DFT results

Formula; Theory; Length of the Ti–O bond in the adsorbed state [angstrom]; Length of the C–O bond in the adsorbed state [angstrom]
Ti(CH3CH(CH2)O) on the Si/Ti-terminated Ti5Si3(0001) surface; rev-vdW-DF2; 2.01; 1.45